Simulation summary

crystal & space group & case & method & remark & min. optical phonon freq. at Γ (imag. as negative) [cm-1] \\
\hline
Co2AgPd & P21/m & - & EAM (force field) & - & 62.77 \\
CS2 & P42/mnm & - & rVV10 & - & 58.56 \\
LuScTe$_2$ & P$\bar{3}$m1 & - & PET-OMat-S (machine-learned potential) & - & 31.00 \\
NbSi$_5$C$_6$ & P$\bar{4}$m2 & - & PET-MAD-S 1.6 (machine-learned potential) & - & 126.1 \\
MnRuGe & P6$_3$/mmc & - & SevenNet-l3i5 (machine-learned potential) & - & -69.09 \\
Be$_4$FePb & F$\bar{4}$3m & - & AM05 & - & 153.8 \\
HfAlS$_2$ & R$\bar{3}$m & - & MACE-MPA-0 (machine-learned potential) & - & 57.64 \\
MgIn2Te4 & Ama2 & - & MACE-MPA-0 (machine-learned potential) & - & 28.20 \\
TiAlBr$_6$ & R$\bar{3}$ & - & PET-OMat-S (machine-learned potential) & - & 63.07 \\
AgCu2HfSe4 & I-42m & - & SevenNet-l3i5 (machine-learned potential) & - & 31.48 \\
BaCu$_2$S$_2$ & I4/mmm & under uniaxial strain of -0.75% in the [110] direction & r2SCAN & doubtful: the differences between the cells may be largely numerical noise or rounding & 71.94 \\
Ir$_4$Cd$_3$Si & I4/mmm & - & HSE06 & - & 55.12 \\